Simulation summary

r²SCAN+rVV10//rev-vdW-DF2 gives the reaction AlH3(N(CH3)3)* → AlH2(N(CH3)3)* + H* on Rh(111) precovered with 6.0 Cl per nm² (1.01 nm² cell) (remark: the same calculation in rev-vdW-DF2 missed its lab check on clean surfaces' barriers; an adsorbed state may be short-lived; it may split as it lands; the saddle has no imaginary mode on a rigid slab; the saddle is mainly another motion than the bond's breaking; the slab's lower magnetic state isn't used) an intrinsic activation energy of the surface step, from the adsorbed reactant of 0.01 eV.